First-principles data

K4Mo2O6S2·3H2O (#15), (110) slab, H-terminated, with O beneath, from the bulk band edges; r2SCAN meta-GGA; electron affinity: 2.47 eV
UTe4Br5 (#2), (001) slab, Br-terminated, with Te beneath, from the bulk band edges; r²SCAN+rVV10; electron affinity: 4.76 eV
Zr2Ta3Ir (#194), (10-11) slab, terminated by half a layer of Ir, with Ta beneath; r2SCAN meta-GGA; work function: 3.59 eV
BaZr0.095Sn0.905O3 (#221), substitutionally disordered alloy; r2SCAN meta-GGA; formation energy: -2.58 eV/atom